Simulation summary

Task: estimate the DFT (PBEsol) result for ordered Na0.5Li0.5NbSe2 in P-3m1.
Answer: θ_D^el 349.3 K

Task: estimate the DFT (PBEsol) result for Be2CuAlTe4 in I-42m.
Answer: θ_D^el 280.6 K

Q: What does DFT (PBEsol) give for TiAg in P4/mmm?
A: The θ_D^el is 298.4 K.

Task: estimate the DFT-LDA result for Ca2CdO3 in Immm (on the lattice of Ca2MgO3).
Answer: θ_D^el 574.1 K

Task: estimate the PET-MAD-S 1.6+D3(BJ) (machine-learned potential) result for SrMg3PbN4 in P1 (P1 order with 46% unlike pairs).
Answer: θ_D^el 418.2 K

Task: estimate the r2SCAN meta-GGA result for ordered Cd0.75Zn0.25S0.5Te0.5 in P3m1.
Answer: θ_D^el 198.1 K

Task: estimate the DFT (PBEsol) result for CsPo in Pbam.
Answer: θ_D^el 106.2 K

Q: What does DFT (PBEsol) give for ordered Ge0.5Si0.5O2 in Cmmm (on the lattice of SnSiO4)?
A: The θ_D^el is 731.4 K.

Q: What does r2SCAN meta-GGA give for Cu2SiS2Te in Imm2 (on the lattice of Cu2GeS2Te)?
A: The θ_D^el is 325.5 K.

Q: What does DFT (PBEsol) give for WAs in Pnma?
A: The θ_D^el is 340.3 K.

Q: What does DFT (PBEsol) give for MgCdZnS3 in P6_3mc?
A: The θ_D^el is 281.9 K.

Q: What does DFT (PBEsol) give for Mg3MnO4 in Pmmm?
A: The θ_D^el is 763.2 K.

Task: estimate the DFT (PBEsol) result for Zn3STe2 in Imm2.
Answer: θ_D^el 254.9 K

Task: estimate the DFT (PBEsol) result for La3Ru2Ge3 in C2/m.
Answer: θ_D^el 248.0 K

Task: estimate the DFT-LDA result for SrPbSSe in R3m.
Answer: θ_D^el 250.8 K

Task: estimate the r2SCAN meta-GGA result for Pd5Ga in Pmmn.
Answer: θ_D^el 198.0 K

Task: estimate the DFT (PBEsol) result for TaRu3 in I4/mmm (on the lattice of TaAl3).
Answer: θ_D^el 372.9 K

Task: estimate the r2SCAN meta-GGA result for ordered ScTe0.5S0.5 in P4/mmm.
Answer: θ_D^el 341.6 K

Q: What does r2SCAN meta-GGA give for CsRb3P2Br10 in Pmm2 (on the lattice of CsRb3P2Cl10)?
A: The θ_D^el is 177.0 K.

Task: estimate the DFT (PBEsol) result for Nb2CoZn in P4/mmm.
Answer: θ_D^el 375.8 K

Q: What does r2SCAN meta-GGA give for IrPt2Cu3 in Pmmm (on the lattice of CoPt2Cu3)?
A: The θ_D^el is 312.1 K.

Q: What does DFT (PBEsol) give for CaPdSi in P2_1/c?
A: The θ_D^el is 336.2 K.

Task: estimate the DFT (PBEsol) result for Rh6ZnPt in Cmmm.
Answer: θ_D^el 442.6 K

Task: estimate the r2SCAN meta-GGA result for Fr2TiH6 in P-3m1.
Answer: θ_D^el 157.9 K